Calculated properties

- NaBaHgBi [F-43m]: DFT-r2SCAN theoretical largest gap near EF 1.003 eV, theoretical electronic gap between occupied and empty levels 1.003 eV
- GeSi2 [P-3m1]: OFR2 theoretical largest gap near EF 0.303 eV, theoretical electronic gap between occupied and empty levels 0.303 eV